Computed values

| crystal | symmetry | case | functional | result |
|---|---|---|---|---|
| BaLa2Cu2O6 | I4/mmm | on the lattice of SrLa2Cu2O6 | revTPSS | D(E) averaged from about 0.4 eV below to about 0.4 eV above EF 0.177 states/eV per atom |
| CrTiCN | Cm | - | HSE06 | largest single-site spin moment (m_max) 2.536 μB |
| IrAuCd4Al2 | R3m | - | PBEsol | D(E) averaged from about 0.2 eV below to about 0.2 eV above EF 0.361 states/eV per atom |
| In3GaSe3S | P3m1 | -1.6% biaxial strain in the (0001) plane | PBE+D3(BJ) | cell length a 3.856 Å; unit cell dimension c 16.46 Å; density 5.352 g/cm3; avg. NN distance rNN 2.567 Å; shortest S–X distance (X in the first shell) 2.529 Å; longest S bond length in the first coordination shell 2.529 Å |
| WSTe | P-6m2 | at 1.5 GPa | optB88-vdW | calculated energy gap 0.0 eV |
| MnP-type NiGe | - | - | PBEsol | longest Ni bond length in the first coordination shell 2.770 Å |
| Sc4Ga3BN8 | Pm | - | r2SCAN | calculated minimum direct band gap 2.645 eV |
| FeTaSe4 | - | two-dimensional crystal, +3.6% uniaxial strain along a shortest lattice vector | PBEsol | electron work function 4.9 eV |
| SrV3O8 | P2_1/m | - | PBE+U | largest single-site spin moment (m_max) 1.010 μB |
| K4PbI6 | Pbam | - | PBEsol | density 4.203 g/cm3; avg. NN distance rNN 3.346 Å; cell length a 9.880 Å; b lattice parameter 19.97 Å; unit cell dimension c 4.506 Å; average K-site bond length (9 nearest neighbors) 3.714 Å |
| MnFePtNi | Cmmm | at 4.5 GPa | PET-OMat-S (machine-learned potential) | average volume per atom 12 Å^3/atom |
| PtAgCu2 | P2/m | - | EAM (force field) | average volume per atom 14 Å^3/atom |